Simulation summary

Within TASK, Al4 Ga1 Sb5 in Imm2 is found to have a calculated offset of the lowest direct gap above the band gap from the TASK meta-GGA of 0.33 eV.

Er2 O2 Te1 in C2/c was studied in TASK (remark: 4f levels left out), where its calculated offset of the lowest direct gap above the band gap from the TASK meta-GGA equals 0.67 eV.

Within TASK, γ-Sn3N4 is found to have a calculated offset of the lowest direct gap above the band gap from the TASK meta-GGA of 0.00 eV.

Ag1 In1 S4 Zn2 in I-4 was studied in TASK, where its calculated offset of the lowest direct gap above the band gap from the TASK meta-GGA equals 0.00 eV.

Within TASK, Cu1 Ho2 K1 Se4 in Cmcm (remark: 4f levels left out) is found to have a calculated offset of the lowest direct gap above the band gap from the TASK meta-GGA of 0.12 eV.

Within TASK, Ga1 In1 S4 Zn1 in I-4 is found to have a calculated offset of the lowest direct gap above the band gap from the TASK meta-GGA of 0.00 eV.

Within TASK, Ag2 Cs2 Hf1 S4 in C222 is found to have a calculated offset of the lowest direct gap above the band gap from the TASK meta-GGA of 0.46 eV.

O1 Se3 Zn4 in P-43m was studied in TASK, where its calculated offset of the lowest direct gap above the band gap from the TASK meta-GGA equals 0.00 eV.

Within TASK, Cd1 Ga4 Sb4 Se1 in Imm2 is found to have a calculated offset of the lowest direct gap above the band gap from the TASK meta-GGA of 0.00 eV.

Mg1 O9 Sr3 Ta2 in P-3m1 was studied in TASK, where its calculated offset of the lowest direct gap above the band gap from the TASK meta-GGA equals 0.24 eV.

BaZnOTe in Cmcm was studied in TASK, where its calculated offset of the lowest direct gap above the band gap from the TASK meta-GGA equals 0.07 eV.

Within TASK, Mg4 S1 Te3 in Pmm2 is found to have a calculated offset of the lowest direct gap above the band gap from the TASK meta-GGA of 0.08 eV.

Within TASK, H2 Li1 O3 P1 in Pna21 is found to have a calculated offset of the lowest direct gap above the band gap from the TASK meta-GGA of 0.01 eV.

Ca2 Cd1 P2 in Cmc21 was studied in TASK, where its calculated offset of the lowest direct gap above the band gap from the TASK meta-GGA equals 0.11 eV.

In3 P1 Te3 in Cc was studied in TASK, where its calculated offset of the lowest direct gap above the band gap from the TASK meta-GGA equals 0.00 eV.

Within TASK, Ag1 Ga1 Se4 Zn2 in I-42m is found to have a calculated offset of the lowest direct gap above the band gap from the TASK meta-GGA of 0.00 eV.

SrIn2O4 in Pnma was studied in TASK, where its calculated offset of the lowest direct gap above the band gap from the TASK meta-GGA equals 0.06 eV.

Al1 S1 in R3m was studied in TASK, where its calculated offset of the lowest direct gap above the band gap from the TASK meta-GGA equals 0.99 eV.

pyrochlore La2Ce2O7 was studied in TASK, where its calculated offset of the lowest direct gap above the band gap from the TASK meta-GGA equals 0.00 eV.

Within TASK, Cs1 In3 O5 in Pnma is found to have a calculated offset of the lowest direct gap above the band gap from the TASK meta-GGA of 0.14 eV.

Ca2 Ga2 S4 Se1 in P-3m1 was studied in TASK, where its calculated offset of the lowest direct gap above the band gap from the TASK meta-GGA equals 0.00 eV.

In2 Mg2 Te5 in P-3m1 was studied in TASK, where its calculated offset of the lowest direct gap above the band gap from the TASK meta-GGA equals 0.00 eV.

Within TASK, Ba3SnBr2 in Immm is found to have a calculated offset of the lowest direct gap above the band gap from the TASK meta-GGA of 0.20 eV.

Within TASK, Ag2 B2 Se1 Te3 in C2 is found to have a calculated offset of the lowest direct gap above the band gap from the TASK meta-GGA of 0.00 eV.